According to r2SCAN, Si: the Si(001) surface with 1 As, 1 P, 1 Si and 2 H added, structure ffdbc8 has an energy referenced to the starting point of -1.11 eV.